| Compound | Case | Method | Remark | Highest optical phonon frequency at Γ [cm⁻¹] |
|---|---|---|---|---|
| double perovskite TaLa$_2$NaO$_6$ | +2.25% shear strain between [010] and [100] | CHGNet 0.3.0 (machine-learned potential) | without LO-TO splitting | 648 |